{"formula": "TiSi2O6", "sg": "C222", "case": "at 4 GPa", "xc": "rigid-ion Morse (force field)", "V/N [Å^3/atom]": 15.0}